Simulation summary

* Ta2MoCo (P4/mmm): EAM (force field) B<sub>0</sub> 182 GPa
* NbMoWPt2Si6 (Cm): PET-OMAD-S (machine-learned potential) B<sub>0</sub> 194 GPa
* CaNi2In2 (I4/mmm): GGA-PBEsol B<sub>0</sub> 84 GPa
* MgHg<sub>3</sub>ZnTe<sub>5</sub> (No. 160): MACE-MPA-0+D3(BJ) (machine-learned potential) B<sub>0</sub> 41 GPa
* AgAu3Sb4Te4 (Cm): r²SCAN B<sub>0</sub> 27 GPa
* Ag7Au2 (C2/m): EAM (force field) B<sub>0</sub> 112 GPa
* Mg<sub>3</sub>CdCu<sub>6</sub>Ga<sub>2</sub> (No. 156): SevenNet-l3i5 (machine-learned potential) B<sub>0</sub> 94 GPa
* Cd<sub>2</sub>HgZnS<sub>4</sub> (No. 121): MACE-MPA-0 (machine-learned potential) B<sub>0</sub> 54 GPa
* Co<sub>2</sub>Pt<sub>2</sub>Ni<sub>3</sub> (No. 166): GGA-PBEsol B<sub>0</sub> 242 GPa
* CdZnTe<sub>2</sub> (No. 156): Stillinger-Weber (force field) B<sub>0</sub> 48 GPa
* ScRh<sub>6</sub>Ga<sub>5</sub> (No. 65): PET-OMat-S (machine-learned potential) B<sub>0</sub> 170 GPa
* SrMg<sub>5</sub>Se<sub>2</sub>S<sub>4</sub> (No. 5): PET-OMAD-S (machine-learned potential) B<sub>0</sub> 65 GPa
* Sc<sub>3</sub>PtNi<sub>2</sub> (No. 123): GGA-PBEsol B<sub>0</sub> 129 GPa
* Cs3CoH6 (Fm-3m): GGA-PBEsol B<sub>0</sub> 24 GPa
* TiRh2Sn (I4/mmm): GGA-PBEsol B<sub>0</sub> 207 GPa
* Mg<sub>2</sub>Cd<sub>4</sub>S<sub>4</sub>TeSe (No. 8): r²SCAN B<sub>0</sub> 55 GPa
* WPt4 (I4/m): PET-MAD-S 1.6 (machine-learned potential) B<sub>0</sub> 258 GPa
* La<sub>3</sub>Au<sub>2</sub> (No. 69): r²SCAN B<sub>0</sub> 39 GPa
* LaRhGa4Si2 (P4/mmm): r²SCAN B<sub>0</sub> 100 GPa
* CdZn<sub>3</sub>STe<sub>3</sub> (No. 38): GGA-PBEsol B<sub>0</sub> 53 GPa
* BaCa<sub>2</sub>PSb (No. 99): r²SCAN B<sub>0</sub> 28 GPa
* Al<sub>5</sub>NP<sub>4</sub> (No. 44): PET-MAD-S 1.6 (machine-learned potential) B<sub>0</sub> 95 GPa
* Ti<sub>3</sub>Se (No. 63): GGA-PBEsol B<sub>0</sub> 139 GPa
* Zn<sub>2</sub>AlGa<sub>3</sub>Se<sub>8</sub> (No. 166): MACE-MPA-0+D3(BJ) (machine-learned potential) B<sub>0</sub> 78 GPa